First-principles data

orthorhombic IrSi in Pnma, stoichiometric composition by PBEsol + transition-state theory with r²SCAN vibrations (remark: the same calculation in r2SCAN missed its lab check on diffusion in compounds; the perfect crystal would probably distort at 0 K; the crystal distorts easily, so it may depend on the cell; may not be converged with the cell's size; a lower path may exist) -> Arrhenius activation energy at 300 °C of the net-transport (not tracer) diffusivity of Ir (along b) 3.63 eV, log10 of the net-transport (not tracer) diffusivity of Ir in cm²/s at 100 °C (along b) -53.3, log10 of the net-transport (not tracer) diffusivity of Ir in cm²/s at 300 °C (along b) -36.2, log10 of the net-transport (not tracer) diffusivity of Ir in cm²/s at 400 °C (along b) -31.5